First-principles data

Lu₂FeAl₃(213̄1) slab in R3̄m | r2SCAN meta-GGA | electron work function: 3.57 eV
Nd₅Ni₂Bi in I4/mcm | r2SCAN meta-GGA (remark: 4f moments left out) | maximum magnetic moment on an individual atom: 0.07 μB | μ_0M_s: 0.02 T
Sn4Te3S in P2/c, (10-1) surface | r2SCAN meta-GGA | E_ads(O) from r2SCAN: 0.93 eV
Ba3CdO in I4/mcm | r2SCAN+rVV10 | cell volume per atom: 32.7 Å³ per atom
Sc₁₆CrGe₁₅O₅₆ in R3̄m | r2SCAN meta-GGA | ΔE_f: -2.78 eV atom⁻¹
Y₁₅VO₁₈(O₂)₇ in Cm, no spin | r2SCAN meta-GGA | cell volume per atom: 12.8 Å³ per atom
Ta5N6 in P63/mcm, (0001) surface | DFT (PBEsol) | surface energy γ: 2.52 J m-2
AlB2-type BaGa₂ | r2SCAN+rVV10 | cell volume per atom: 28.4 Å³ per atom
Ba₂InO₃F(100) slab in P4/nmm, atoms: as cut | band alignment in G0W0 (on r2SCAN's bands) | G₀W₀ ionisation potential (IP): 5.06 eV | electron affinity χ at the G_0W_0 level: 0.74 eV
1T-SnSe₂ | r2SCAN+rVV10 | interlayer sliding barrier: 2.14 meV/Å^2 | sliding barrier ΔE_slide (larger value if there are two inequivalent gaps): 2.14 meV/Å^2
Sr₇Mg₁₆CdO₂₄ in Fmm2 | r2SCAN meta-GGA | magnetic moment per atom: 0.00 μ_B/atom
Y₅Ni₂Bi(001) slab in I4/mcm, no spin | r2SCAN meta-GGA | surface energy γ: 0.80 J m-2
Zn3BeS4 in I-42m | r2SCAN meta-GGA | electronic dielectric permittivity ε_el (r2SCAN meta-GGA): 5.33
TiNi₁₅Al₄ in P4/mmm | r2SCAN meta-GGA (remark: the magnetic order is undecided) | maximum magnetic moment on an individual atom: 0.37 μB | μ_0M_s: 0.18 T | modulus of the electron spin polarization P(E_F): 69 % | energetic preference for ferromagnetism over the lowest-lying alternative ordering: 1 meV per magnetic atom
scheelite SrWO₄ in I4₁/a, start: r²SCAN | G0W0 from r2SCAN | lowest direct QP gap from one-shot GW starting from r2SCAN: 7.05 eV | ΔE_g (direct minus fundamental, G0W0 from r²SCAN): 0.00 eV
Ca₄ZnO₅ in R3̄m | r2SCAN+rVV10, without spin-orbit coupling, over all directions | electron effective mass m*: 0.68 m_e
Sn3GeO5 in P21 | HSE06 hybrid DFT | magnetic moment per atom: 0.00 μ_B/atom
Ga₃Ru(NO₂)₄(NO₃)₁₆ in C2 | r2SCAN+rVV10 | G-modulus: 9 GPa | Young's modulus of elasticity: 23 GPa
fluorite-type LuH₂ | r2SCAN meta-GGA | G-modulus: 67 GPa | Young's modulus of elasticity: 164 GPa
ZrRuSb in F-43m | r2SCAN+rVV10 | compression modulus: 152 GPa
chalcopyrite LiAlTe₂(110) slab | HSE06, as a correction to r2SCAN+rVV10 | HSE06 ionization potential: 6.10 eV | electron affinity χ of the lowest-energy surface calculated with HSE06: 3.16 eV
tetragonal Mo₂N | DFT (PBEsol) | compression modulus: 320 GPa; vs measured: Mo2N (phase not stated): bulk modulus = 301 GPa
antifluorite Mg₂Si | r2SCAN+rVV10 | magnetic moment per atom: 0.00 μ_B/atom
Nb2BS in P63/mmc | r2SCAN meta-GGA | ρ_calc: 6.68 g/cc | formation energy with respect to competing phases: -12 meV per atom | cohesive energy: 6.52 eV atom⁻¹ | total DOS at the Fermi energy: 0.32 per eV per atom